When intermetallic ScMgNi$_{4}$ (F$\bar{4}$3m) is calculated with r2SCAN, the mean atomic volume is 13 Å³/atom.

We ran r²SCAN+rVV10 on Tl2Hg3S4 (Ibam) and found that its volumetric mass density is 8.16 g/cm^3 and its cohesive energy E$_{c}$ is 2.42 eV per atom.

We ran HSE06 on HgSe (R-3) and found that its calculated energy gap is 2.1 eV. Experimentally, HgSe (F-43m) has a band gap of 0.0 eV (zero-gap material).

We ran r2SCAN on the calcium cobalt arsenide CaCoAs (Pnma) and found that its E$_{form}$ is -0.7 eV per atom.

When MnB$_{2}$O$_{4}$ (Pc) (double counting: following, kelvin: 600) is calculated with PBEsol+DMFT at 600 K, the relative DMFT spectral weight of the magnetic ions at the poorer gap edge (taken as 0 for no gap or a gap set by a wide band) is 0.0 % and the mean long-time local moment on manganese in dynamical mean-field theory is 4.9 Bohr magnetons.

We ran PBE on the rhodium tin boride Rh$_{3}$SnB (Pm$\bar{3}$m) and found that its mean atomic volume is 14 Å³/atom.

We ran PBE+U on the barium nickel oxide Ba$_{2}$NiO$_{3}$ (Cmcm) and found that its maximum local moment m$_{max}$ is 1.56 Bohr magnetons, its volume magnetization μ$_{0M}$ is 0.00 T and its energy advantage of parallel spin alignment over the best alternative arrangement is -90 meV per magnetic atom.

We ran HSE06 on the thallium tin sulfide Tl$_{2}$Sn$_{2}$S$_{3}$ (C2/c) and found that its calculated energy gap is 1.1 eV.

When kieserite-type ZnSeO$_{4}$·H$_{2}$O is calculated with r²SCAN+rVV10, the mean atomic volume is 10 Å³/atom.

When the zinc chromium sulfide Zn$_{3}$CrS$_{4}$ (I222) is calculated with r²SCAN+rVV10, the maximum local moment m$_{max}$ is 3.27 Bohr magnetons, the volume magnetization μ$_{0M}$ is 0.30 T and the energy advantage of parallel spin alignment over the best alternative arrangement is 0.0 meV per magnetic atom.

When InAlSi2O6 (Cc) is calculated with r2SCAN, the E$_{form}$ is -2.7 eV per atom.

When VF2 (Pbcn) is calculated with r²SCAN+U+rVV10, the volumetric mass density is 4.04 g/cm^3 and the decomposition energy (negative if stable) is -138 meV atom⁻¹. Experiment gives VF2 (P42/mnm) a density of 3.96 g/cm³ (293 K).

When CsPbSb (C2/m) is calculated with r²SCAN+rVV10, the volumetric mass density is 6.16 g/cm^3, the decomposition energy (negative if stable) is -47 meV atom⁻¹, the cohesive energy E$_{c}$ is 2.69 eV per atom and the electronic DOS g(E$_{F}$) is 0.11 per eV per atom.

We ran r2SCAN on monoclinic K2PbCoO4 (C2, #5) and found that its total magnetic moment per atom is 0.0 μ_B/atom.

We ran r²SCAN+U on the barium manganese oxide BaMnO$_{4}$ (I4$_{1}$/a) and found that its total magnetic moment per atom is 0.2 μ_B/atom.

We ran r2SCAN on KNa$_{2}$PO$_{4}$ (I$\bar{4}$2m) and found that its volumetric mass density is 2.70 g/cm^3, its decomposition energy (negative if stable) is -3 meV atom⁻¹ and its cohesive energy E$_{c}$ is 4.60 eV per atom.